DFT (r2SCAN) run on Y3Cu2Zn4 [C2/m], (001) surface, 15.1 Å film finished: density of states within about 0.2 eV of the Fermi level = 0.793 states/eV per atom
PBEsol+DMFT run on ZrVSe4 [P2/m], substitutional arsenic impurity at the selenium site (As_Se) (next to 1 V and 2 Zr), 12.5% As-doped finished: largest lasting moment of a d shell in the paramagnet = 1.110 μB, largest instantaneous moment of a d shell = 2.048 μB
DFT (PBEsol) run on Ta3S4 [P63/m], (0001) surface plane, t_film = 8.3 Å finished: work function = 4.20 eV
DFT (PBEsol) run on Sc8InS4 [I4/m], (101) surface, 6.9 Å film finished: surface energy = 1.37 J/m2
RPA@r2SCAN run on NbMo5Pt2 [P-4m2] finished: formation energy = -0.17 eV/atom
DFT (r2SCAN) run on Ti2InN [R-3m], (11-20) surface plane, t_film = 7.7 Å finished: mean distance to the nearest neighbour = 2.249 Å, distance between the film's outermost nuclei = 6.571 Å, shortest distance between two atoms = 1.953 Å
DFT (PBEsol) run on HfCoSi [I4/mmm], (1 0 0) surface plane, t_film = 5.5 Å finished: work function = 4.24 eV
DFT (r2SCAN) run on NaMoO3F [P21/m], (0 1 0) surface plane, t_film = 7.4 Å finished: mean distance to the nearest neighbour = 1.899 Å, distance between the film's outermost nuclei = 9.640 Å, shortest distance between two atoms = 1.708 Å